## Sc3TaCo4 (P4/mmm), +2% biaxial strain in the (001) plane
r2SCAN results
unit-cell edge length a: 3.135 Å
lattice constant c: 12.30 Å
D_calc: 7.576 g/cm3
nearest-neighbor distance averaged over all atoms: 2.653 Å
shortest bond length from Ta to its first coordination sphere: 2.596 Å
longest Ta bond length in the first coordination shell: 2.596 Å

## VPd4Au3 (Fmmm), -3% biaxial strain in the (001) plane
vdW-DF2 results
DOS near E_F (about ±0.4 eV): 0.788 states/eV per atom
maximum local spin moment: 1.418 μB

## Nb5CoZn4 (P4/mmm)
PBEsol results
remark: doubtful
net spin moment: 0.03 Bohr magnetons per atom

## MgTi3Fe4 (R-3m)
v2-sregTM results
remark: doubtful
net spin moment: 0.22 Bohr magnetons per atom

## Zr3Pt4As4 (I-42m)
r2SCAN results
theoretical band-gap energy: 0.59 eV

## KInS2 (Pna21), +2% biaxial strain in the (100) plane, other dimensions held
PET-OMAD-S+D3(BJ) (machine-learned potential) results
E_strain: 5.245 meV per atom
half-trace of the in-plane stress tensor (compression negative): 1.518 GPa

## ZrVO4 (P2/c), spins ferromagnetic
HSE06 results
net spin moment: 0.17 Bohr magnetons per atom

## VSn3Se8 (P-3m1)
rev-vdW-DF2 results
enthalpy of formation: -0.38 eV atom⁻¹

## AlCuF6 (R-3)
HSE06 results
theoretical band-gap energy: 3.64 eV

## Pd2Al (C2/m)
HISS results
DOS near E_F (about ±0.2 eV): 0.215 states/eV per atom

## ordered Hf0.25Ti0.75O2 (Cm), +2% biaxial strain in the (001) plane
PBEsol results
hole effective mass m_h* harmonically averaged over directions: 2.305 m_0
E_strain: 7.538 meV per atom
half-trace of the in-plane stress tensor (compression negative): 5.201 GPa

## Zr2TiNbSi4 (Pm)
MACE-MPA-0 (machine-learned potential) results
mean atomic volume: 16.4 Å3/atom

## TiTa2SnC4 (R3m)
MS-B86bl results
DOS near E_F (about ±0.2 eV): 0.138 states/eV per atom

## Zr4Pd4In2BiSb (I-4)
PBEsol+DMFT results
theoretical band-gap energy: 0.35 eV

## C3HBrTe3 (P21/c), at 4 GPa
HSE06+D3(BJ) results
theoretical E_g^dir: 1.407 eV

## BaCu2TiS4 (I222), at 3 GPa
LDA results
theoretical band-gap energy: 0.48 eV

## LaTlInBiSe4 (P2/m)
r2SCAN0 results
theoretical band-gap energy: 1.39 eV

## Zn2Hg4SSe5 (P3m1)
MVS results
theoretical E_g^dir: 0.808 eV

## NaYSSe (R3m)
optB88-vdW results
remark: doubtful: it includes the strain energy of another functional's geometry
enthalpy of formation: -2.05 eV atom⁻¹

## Si2CN4 (Aea2), +1% uniaxial strain along [010], other dimensions held
r2SCAN+rVV10 results
E_strain: 1.882 meV per atom
σ (uniaxial, tension positive): 4.663 GPa

## Na2TiWN4 (I-4)
HSE06 results
enthalpy of formation: -0.81 eV atom⁻¹

## La2Pd2Cu (C2/m)
PET-MAD-S 1.6 (machine-learned potential) results
G_H: 11.95 GPa
Hill-averaged Young's modulus: 32.62 GPa
ν_VRH: 0.365
longitudinal wave speed c_L in a polycrystal: 2.643 km/s
transverse elastic wave velocity in the polycrystal: 1.219 km/s
elastic Debye temperature θ_D: 144.0 K

## ordered Ba2Sn0.75Ge0.25P2 (P1), -2.4% biaxial strain in the (001) plane
r2SCAN results
unit-cell edge length a: 7.489 Å
b-axis lattice constant: 8.553 Å
lattice constant c: 9.893 Å
D_calc: 4.818 g/cm3
nearest-neighbor distance averaged over all atoms: 2.721 Å
shortest bond length from P to its first coordination sphere: 2.286 Å

## YGaN2 (C2/m)
r2SCAN results
hole effective mass m_h* harmonically averaged over directions: 0.589 m_0